Q: What does r²SCAN give for the (021) facet of YNi2 in #63 (non-spin-polarized)?
A: The surface energy γ is 1.59 J/m2.

Task: estimate the r²SCAN result for the (110) facet of Mn3Ni24Si5 in #221.
Answer: surface energy γ 2.35 J/m2

Task: estimate the r²SCAN result for the (211) facet of RaTl2GePo4 in #114.
Answer: surface energy γ 0.26 J/m2

Q: What does r²SCAN give for the (20-21) facet of Mn2Al5 in #194?
A: The surface energy γ is 1.58 J/m2.

Task: estimate the r²SCAN result for the (010) facet of Pt2MoO7 in #14.
Answer: surface energy γ 0.56 J/m2

Q: What does r²SCAN+rVV10 give for the (100) facet of Hg3Cd4Te6I2 in #8?
A: The surface energy γ is 0.32 J/m2.

Q: What does r²SCAN give for the (310) facet of Fe5Be5GaSi4 in #79 (non-spin-polarized)?
A: The surface energy γ is 1.93 J/m2.

Q: What does r²SCAN give for the (101) facet of Zn2ScNbN4 in #6?
A: The surface energy γ is 1.21 J/m2.

Q: What does r²SCAN give for the (110) facet of MnCo3 in #225?
A: The surface energy γ is 2.28 J/m2.

Q: What does r²SCAN give for the (112) facet of LaRh2Ga2 in #129?
A: The surface energy γ is 1.27 J/m2.

Q: What does r²SCAN give for the (102) facet of CuV8O20 in #38 (remark: may be polar)?
A: The surface energy γ is 0.43 J/m2.

Task: estimate the r²SCAN result for the (311) facet of TlCuF6 in #225.
Answer: surface energy γ 0.58 J/m2